Calculated properties

Compound & System & Functional & Average distance between the defect Si atom and 6 neighboring O atoms [Å] \\
\hline
rutile GeO2 & Si substitutional on Ge next to a vacant Ge site, C1-symmetric defect with net charge -2 & RPBE at r²SCAN's lattice & 1.796 \\